With r2SCAN+D3(BJ), we obtain for a neutral vacancy on the Zn sublattice (V_Zn) (site 1 of 2) in CdHg4Zn3Te8 [Cmm2, orthorhombic] (pure-element reservoirs, 32-atom supercell) (remark: doubtful: it includes the strain energy of another functional's geometry) a defect formation enthalpy ΔHf of 2.16 eV. With SG4, we obtain for Zn replacing Cu (Zn_Cu) in AgCuInGaSe4 [I-4, tetragonal] (1 of 4 replaced) a computed electronic gap between occupied and empty levels of 0.000 eV. With PBEsol+DMFT, we obtain for TiMo2VS8 [P3m1, trigonal] a largest screened d-shell local moment in the paramagnetic phase of 0.507 μB and a largest instantaneous d-shell magnetic moment of 1.819 μB. Calculations on NaTiAlTaO6 [R3] with PBEsol yield a computed band gap Eg of 0.30 eV. With PBEsol, we obtain for Sr replacing In (Sr_In) in InGaZnO4 [R3m, rhombohedral] (1 of 4 replaced) a net spin magnetic moment per cell of 0.999 μB and a highest spin magnetic moment among all atomic sites of 0.073 μB. Calculations on CuAsO2 [C2, monoclinic] with PBEsol yield a volume per atom of 14.7 A^3/atom. With PBEsol, we obtain for Au2GaSb (110) [I-42d, tetragonal] (film thickness 9.6 Å) a computed band gap Eg of 0.00 eV. With GAM, we obtain for Ca replacing La (Ca_La) in LaRh3Ga2 [P6/mmm, hexagonal] (1 of 6 replaced) an electronic DOS in a window of about ±0.4 eV centered on the Fermi energy of 0.584 states/eV per atom. Calculations on a neutral vacancy on the Ta sublattice (V_Ta) (site 3 of 3) in Hf2Ta3Mo3C8 [P1, triclinic] (32-atom supercell) with r2SCAN (remark: doubtful: the cells may differ in a second way, such as a distortion that only some of them made, so their differences needn't come from the stated change) yield a largest host-atom relaxation distance of 0.233 angstrom. Calculations on a neutral In-on-Cu antisite (In_Cu) (site 1 of 5) in Cu14InGa [P4/mmm, tetragonal] (pure-element reservoirs, 32-atom supercell) with PBEsol yield a defect formation enthalpy ΔHf of 0.11 eV. Calculations on CrRu5 [Cm, monoclinic] with PET-OMat-S (machine-learned potential) yield a bulk modulus B0 of 277 GPa. With r2SCAN+D3(BJ), we obtain for TaNbSn2S4Se4 [P-1, triclinic] an electronic DOS in a window of about ±0.4 eV centered on the Fermi energy of 0.340 states/eV per atom. Calculations on a neutral Al vacancy (next to 2 As and 2 Sb) in In2AlAsSb2 [Pm] (24-atom cell, from the pure elements) with PBEsol (remark: doubtful: it includes the strain energy of another functional's geometry) yield a defect formation enthalpy ΔHf of 1.93 eV. Calculations on Cu substituting for Zn (site 2 of 3) in Mg2Zn5O7 [Immm] (10% Cu) with r2SCAN yield a computed widest band gap in the vicinity of the Fermi level of 1.050 eV and a computed electronic gap between occupied and empty levels of 1.050 eV. With HSEsol, we obtain for BaAs3 [P21/c] a computed band gap Eg of 1.53 eV. Calculations on Y4RuCu2Zn (11-20) [R-3m, rhombohedral] (film thickness 12.2 Å) with r2SCAN yield a nearest-neighbor distance averaged over all atoms of 2.857 angstrom, a slab thickness between the outermost nuclei of 10.04 angstrom and a minimum distance between any two atoms of 2.716 angstrom. With HSE06, we obtain for a neutral Si vacancy (site 3 of 6) in SnSi6CGe6 [P1] (28-atom cell, from the pure elements) (remark: doubtful: it includes the strain energy of another functional's geometry) a defect formation enthalpy ΔHf of 1.69 eV. Calculations on TaNb2 (001) [I4/mmm, tetragonal] (film thickness 4.9 Å) with r2SCAN yield a nearest-neighbor distance averaged over all atoms of 2.743 angstrom, a slab thickness between the outermost nuclei of 2.877 angstrom and a minimum distance between any two atoms of 2.743 angstrom. With HSE06, we obtain for Y3Co2Ni (110) [P4/mmm, tetragonal] (film thickness 4.7 Å) a computed band gap Eg of 0.00 eV. With PBEsol, we obtain for a (001) thin film of ScNiAl2 (~13 Å thick, outermost Al replaced by Sn) a nearest-neighbor distance averaged over all atoms of 2.500 angstrom, a thickness excluding van der Waals radii of 12.89 angstrom and a distance from a substituted site to the nearest host atom in the film of 2.596 angstrom. With rev-vdW-DF2, we obtain for O substituting for S (site 1 of 3) in Si2S3Se [Cm] (4.17% O) a computed widest band gap in the vicinity of the Fermi level of 2.512 eV and a computed electronic gap between occupied and empty levels of 2.512 eV. Calculations on Ba3Sr3Ca (0001) [P63/m, hexagonal] (film thickness 10.3 Å) with HSE06 yield an electronic DOS in a window of about ±0.2 eV centered on the Fermi energy of 1.315 states/eV per atom. Calculations on Sr3PtAl2InSn2 [Amm2, orthorhombic] with MACE-MPA-0 (machine-learned potential) yield a volume per atom of 26.6 A^3/atom. With PBEsol, we obtain for Co replacing Pd (Co_Pd) in Fr2PdBr6 [Fm-3m, cubic] (1 of 4 replaced) a computed widest band gap in the vicinity of the Fermi level of 0.574 eV and a computed electronic gap between occupied and empty levels of 0.000 eV. With r2SCAN+rVV10, we obtain for an atomically thin sheet of Li2IrCl6 [R-3, rhombohedral] (2-layer-thick film) a work function Φ of 7.16 eV. Calculations on Ni replacing Cr (Ni_Cr) in CrMnRh4Al2 [P4/mmm, tetragonal] (1 of 4 replaced) with r2SCAN yield an a-axis lattice constant of 4.229 angstrom, a cell parameter along the c axis of 6.009 angstrom, a mean dopant–neighbour distance over the 8 closest atoms of 2.574 angstrom and an atomic volume change ΔΩ/Ω0 of -0.500 %. With PBEsol, we obtain for La3Au2Si4 (110) [C2/m, monoclinic] (film thickness 7.9 Å) a work function Φ of 3.33 eV. With HSEsol, we obtain for a (001) thin film of Ca3Mg2In2 (around 10 Å in thickness, indices relative to the ordered structure's axes, outermost Ca exchanged for Sr) an electronic DOS in a window of about ±0.2 eV centered on the Fermi energy of 0.499 states/eV per atom. Calculations on Hg substituting for Zn (site 3 of 6) in Zn6SeTe5 [Cm] (1 in 18) with r2SCAN+rVV10 yield a substitution energy of 0.95 eV. Calculations on WMo2S5Te [P3m1, trigonal] with HSE06 yield a computed widest band gap in the vicinity of the Fermi level of 0.283 eV and a computed electronic gap between occupied and empty levels of 0.283 eV. With AM05, we obtain for BaMgRu2O8 [I-4] a magnetization M of 0.14 μB/atom. With LDA, we obtain for a neutral vacancy on the Te sublattice (V_Te) (site 2 of 3) in Hf2TiTe6 [P-3m1, trigonal] (36-atom supercell) an electronic DOS in a window of about ±0.4 eV centered on the Fermi energy of 0.462 states/eV per atom.